Simulation summary

When intermetallic PrGaAl (P$\bar{6}$m2) is calculated with r2SCAN meta-GGA, the Pr d-orbital density of states at the Fermi level is 0.83 per eV per Pr atom.

When K2InBi (I41cd) is calculated with r2SCAN meta-GGA, the E$_{compound}$ − E$_{competing}$ phases is 85 meV/atom.